According to r²SCAN+rVV10, V2Mo2O11 in #166 has a crystallographic density D_x of 3.80 g/cm³, an E_hull (compound itself excluded from the hull) of 117 meV per atom and an atomization energy per atom of 5.72 eV/atom.

At the r²SCAN level, Hf7Nb42Ge23 in #6 shows a crystallographic density D_x of 8.99 g/cm³, an E_hull (compound itself excluded from the hull) of 25 meV per atom, an atomization energy per atom of 6.13 eV/atom and a total density of states (TDOS) at E_F of 0.37 per eV per atom.